Calculated properties

| Formula | Space group | Case | Method | Remark | E_int − E_min, with E_int for the true interstitial and E_min for the lowest-energy form, on a host site [eV] |
|---|---|---|---|---|---|
| RuSi | Pm-3m | Ga migration by the interstitial mechanism | optB86b-vdW on r2SCAN geometries | not checked against measurements | 1.15 |